DFT results

Calculations on Ir(MeCp)(cod) adsorbed on Ir(111) precovered with 7.4 O per nm² (1.61 nm² cell, cod: 1,5-cyclooctadiene) with r2SCAN+rVV10//rev-vdW-DF2 (remark: the same calculation in rev-vdW-DF2 missed its lab check on clean surfaces; includes a transfer of charge that depends on the cell, and is probably overstated; it binds differently on the clean surface) yield a ΔE_ads relative to the clean surface (positive = weaker adsorption) of 0.14 eV.

Calculations on CH₃OH on Rh(111) with 2.5 Me-amd nm⁻² preadsorbed (1.57 nm² cell, Me-amd: N,N'-dimethylacetamidinate) with r2SCAN+rVV10//rev-vdW-DF2 (remark: the same calculation in rev-vdW-DF2 missed its lab check on clean surfaces; the slab's lower magnetic state isn't used; the clean surface's cell may differ in width; it binds differently on the clean surface) yield a ΔE_ads relative to the clean surface (positive = weaker adsorption) of 0.01 eV.

With rev-vdW-DF2, we obtain for SiH₃N(CH₃)₂ on nickel-terminated δ-Ni₂Si(100) (axes b < a < c) with a pre-existing N(CH₃)₂ coverage of 3.8 per nm² (1.05 nm² cell) (remark: this method missed its lab check on clean surfaces; the surface itself rearranges; the layer rearranges into a higher form than its reference, and a lower one may exist; an adsorbed state may be short-lived; it may split as it lands) a ΔE_ads relative to the clean surface (positive = weaker adsorption) of 0.92 eV.

Calculations on NiCl2 adsorbed on Ni/Si-terminated NiSi(111) precovered with 6.9 Cl per nm² (1.16 nm² cell) with RPBE//rev-vdW-DF2 (remark: the same calculation in rev-vdW-DF2 missed its lab check on clean surfaces; the layer rearranges into a higher form than its reference, and a lower one may exist; it may split as it lands) yield a ΔE_ads relative to the clean surface (positive = weaker adsorption) of 2.16 eV.

Calculations on NH₂ on the Si-precovered (16.9 atoms nm⁻²), Si-terminated tetragonal MoSi₂(112) surface (1.24 nm² cell) with r2SCAN+rVV10//rev-vdW-DF2 (remark: the same calculation in rev-vdW-DF2 missed its lab check on clean surfaces; the surface itself rearranges; the layer rearranges into a lower form than its reference) yield a ΔE_ads relative to the clean surface (positive = weaker adsorption) of -0.12 eV.

Calculations on AlCl₃ adsorbate on the Al-terminated θ-CuAl₂(001) surface carrying 2.2 acac nm⁻² (1.83 nm² cell, acac: acetylacetonate) with r2SCAN+rVV10//rev-vdW-DF2 (remark: the same calculation in rev-vdW-DF2 missed its lab check on clean surfaces; the surface itself rearranges; the layer rearranges into a lower form than its reference; the clean surface's cell may differ in width) yield a ΔE_ads relative to the clean surface (positive = weaker adsorption) of 0.05 eV.

Calculations on Ru(Me-amd)(CO)2 adsorbed on Ru(10-15) precovered with 23.6 B per nm² (1.69 nm² cell, Me-amd: N,N'-dimethylacetamidinate) with RPBE//rev-vdW-DF2 (remark: the same calculation in rev-vdW-DF2 missed its lab check on clean surfaces; the search may have missed a lower arrangement of the layer; it binds differently on the clean surface) yield a ΔE_ads relative to the clean surface (positive = weaker adsorption) of 0.06 eV.

With optB88-vdW//rev-vdW-DF2, we obtain for adsorbed TaI₅ on the silicon-terminated (101̄2) surface of TaSi₂ already bearing 3.9 N(CH₃)₂ per square nanometer (1.53 nm² cell) (remark: the same calculation in rev-vdW-DF2 missed its lab check on clean surfaces; an adsorbed state may be short-lived; it may split as it lands; it binds differently on the clean surface) a ΔE_ads relative to the clean surface (positive = weaker adsorption) of 1.50 eV.

Calculations on MoO₂(acac)2 adsorbed on Mo(321) precovered with 16.2 B per nm² (1.67 nm² cell, acac: acetylacetonate) with optB88-vdW//rev-vdW-DF2 (remark: the same calculation in rev-vdW-DF2 missed its lab check on clean surfaces; an adsorbed state may be short-lived; the clean surface was searched harder than the layer; it binds differently on the clean surface) yield a ΔE_ads relative to the clean surface (positive = weaker adsorption) of 2.63 eV.

Calculations on Ti(N(CH3)2)2Cl2 adsorbed on Al-terminated γ-TiAl(110) precovered with 7.3 CH3 per nm² (1.37 nm² cell) with optB88-vdW//rev-vdW-DF2 (remark: the same calculation in rev-vdW-DF2 missed its lab check on clean surfaces; the surface itself rearranges; the layer rearranges into a lower form than its reference; an adsorbed state may be short-lived; it binds differently on the clean surface) yield a ΔE_ads relative to the clean surface (positive = weaker adsorption) of 1.75 eV.

Calculations on Si₂Cl₆ adsorbed on the mixed cobalt/silicon-terminated (100) face of CoSi already covered with 6.8 chlorine atoms per square nanometer (1.17 nm² cell) with r2SCAN+rVV10//rev-vdW-DF2 (remark: the same calculation in rev-vdW-DF2 missed its lab check on clean surfaces; an adsorbed state may be short-lived; the slab's lower magnetic state isn't used; it binds differently on the clean surface) yield a ΔE_ads relative to the clean surface (positive = weaker adsorption) of 1.35 eV.

Calculations on TiCl₄* on Si-terminated C54-TiSi₂(111) with 3.7 preadsorbed N(CH₃)₂* per nm² (1.36 nm² cell) with optB88-vdW//rev-vdW-DF2 (remark: the same calculation in rev-vdW-DF2 missed its lab check on clean surfaces; it binds differently on the clean surface) yield a ΔE_ads relative to the clean surface (positive = weaker adsorption) of -0.08 eV.